First-principles data

crystal & symmetry & system & method & remark & square of the intraband plasma energy along the a axis [eV²] & c-axis Drude plasma energy squared [eV²] \\
\hline
Pt$_{2}$CuIn & P4/mmm & - & r²SCAN + spin-orbit coupling & not checked against measurements & 18.9 & 35.0 \\
D022 tantalum trialuminide & I4/mmm & D0_22 structure & r2SCAN & not checked against measurements & 3.63 & 3.89 \\
LuCd2 & P6/mmm & - & PBEsol & not checked against measurements; the lattice has imaginary phonons at 295 K in one or more functionals & 27.3 & 51.2 \\
dicopper antimonide (Cu$_{2}$Sb) & P4/nmm & - & r²SCAN + spin-orbit coupling & not checked against measurements & 45.8 & 30.1 \\